According to HISS, a neutral Sr vacancy (site 1 of 2) in Sr2LaInTe4 (P2/m) (32-atom cell) (remark: doubtful: the moment doesn't fit the electron count, so bands are partly filled on this k-mesh) has a calculated maximum bandgap in the neighbourhood of the Fermi energy of 0.254 eV, a calculated ε(lowest unoccupied) − ε(highest occupied) of 0.000 eV, a net spin magnetic moment per cell of 1 μB and a largest on-site spin moment of 0.144 μB.
According to hybrid DFT (HSE06), the neutral O vacancy (3-fold site) in NaC2O2 (P21/c, no. 14) (supercell size: 40 atoms) has a calculated maximum bandgap in the neighbourhood of the Fermi energy of 3.731 eV and a calculated ε(lowest unoccupied) − ε(highest occupied) of 3.731 eV.
According to hybrid DFT (HSE06), Sb incorporated on the Mg sublattice in MgB2GeO6 (R-3, no. 148) (with 25% antimony) has a calculated maximum bandgap in the neighbourhood of the Fermi energy of 4.139 eV and a calculated ε(lowest unoccupied) − ε(highest occupied) of 0.000 eV.
According to r²SCAN+D3(BJ), Se incorporated on the S sublattice (3-fold site) in K2SrZn2S4 (C2/m, no. 12) (1 out of 24) has a calculated maximum bandgap in the neighbourhood of the Fermi energy of 2.618 eV and a calculated ε(lowest unoccupied) − ε(highest occupied) of 2.618 eV.